Computed values

Task: estimate the r²SCAN+rVV10 result for C7H2ClF3O2 in P21/c.
Answer: hole effective mass at 6 degrees from the crystallographic a direction 1.1 mₑ, hole eff. mass (6° from ab-plane normal) 4.2 mₑ and effective mass of holes in the b direction 42 mₑ

Task: estimate the r2SCAN meta-GGA result for Ca2MnN4Tc in Pmmn.
Answer: hole effective mass along a 0.83 mₑ, mh* along c 3.6 mₑ and effective mass of holes in the b direction 8.7 mₑ

Q: What does r²SCAN+rVV10 give for FrNaTe in P4/nmm?
A: The hole effective mass in the ab plane is 1.1 mₑ and the mh* along c is 3.1 mₑ.

Q: What does r2SCAN meta-GGA give for F12Fr2Ga3Na in R-3m?
A: The hole effective mass in the ab plane is 23 mₑ and the mh* along c is 9.4 mₑ.

Task: estimate the r²SCAN+rVV10 result for F3O2Re in P21/c.
Answer: effective mass of holes in the b direction 22 mₑ, hole mass 20° off [101] 30 mₑ and hole mass 23° off [10−1] 38 mₑ

Task: estimate the r2SCAN meta-GGA result for Cu3GeO10P2 in P21/m.
Answer: mh at 2° to [001] 6.9 mₑ, effective mass of holes in the b direction 11 mₑ and hole effective mass at 2° from the normal to the bc plane 36 mₑ

Q: What does r2SCAN meta-GGA give for MgPdPt2O6 in Cmmm?
A: The mh* along c is 0.51 mₑ, the effective mass of holes in the b direction is 11 mₑ and the hole effective mass along a is 17 mₑ.

Q: What does r²SCAN+rVV10 give for Cl5ORb2Ta in I4mm?
A: The hole effective mass in the ab plane is 3.8 mₑ and the mh* along c is 1.4 mₑ.

Q: What does r²SCAN+U give for Cl6MgNaTi in C2/c?
A: The hole effective mass at 2 degrees from the crystallographic a direction is 3.7 mₑ, the effective mass of holes in the b direction is 17 mₑ and the hole eff. mass (2° from ab-plane normal) is 25 mₑ.

Task: estimate the r2SCAN meta-GGA result for As3NaZn4 in R-3m.
Answer: hole effective mass in the ab plane 0.37 mₑ and mh* along c 1.9 mₑ

Task: estimate the r²SCAN+rVV10 result for F5V in Pnma.
Answer: effective mass of holes in the b direction 14 mₑ and hole effective mass along a 47 mₑ

Q: What does r²SCAN+rVV10 give for As4Ca2CeTh in P2/m?
A: The effective mass of holes in the b direction is 0.93 mₑ, the hole eff. mass (5° from ab-plane normal) is 0.98 mₑ and the hole effective mass at 5 degrees from the crystallographic a direction is 1.1 mₑ.